Calculated properties

According to r2SCAN+rVV10, a free-standing (010) slab of monoclinic (P21/c) ZrO2 with 6 cation layers (with 1 H2O taken up on each face per 27 Å² cell) (remark: not checked against measurements; sensitive to the arrangement of H) has a change from the bulk in the spacing between cation layers 1 and 2 (counted from the face with the higher vacuum level) of -0.2 %, a change from the bulk in the spacing between cation layers 2 and 3 (counted from the face with the higher vacuum level) of 0.3 %, a change from the bulk in the spacing between cation layers 3 and 4 (counted from the face with the higher vacuum level) of -0.2 %, a change from the bulk in the spacing between cation layers 4 and 5 (counted from the face with the higher vacuum level) of 0.3 % and a change from the bulk in the spacing between cation layers 5 and 6 (counted from the face with the higher vacuum level) of 0.0 %.

At the r2SCAN+rVV10 level, a freestanding nanosheet of polar Pmn2_1-phase HfO2 with (110) faces and 5 cation layers (indexed on a 3.4 × 5.1 × 3.8 Å cell, with 2 × (O replaced by NH) on each face per 47 Å² cell) (remark: not checked against measurements) shows a change from the bulk in the spacing between cation layers 1 and 2 (counted from the surface, mean of both faces) of -2.5 % and a change from the bulk in the spacing between cation layers 2 and 3 (counted from the surface, mean of both faces) of 0.2 %.